First-principles data

When bulk BAs (zincblende, F-43m) is measured, the band gap is 1.82 eV. At the LDA level, an ultrathin sheet of boron arsenide (BAs) (P3m1) (1 layer) shows a calculated band gap E<sub>g</sub> of 0.78 eV.

According to PBEsol, Pd3 Pt1 Sb4 Sc4 (P-43m) has a formation energy per atom of -1.10 eV per atom.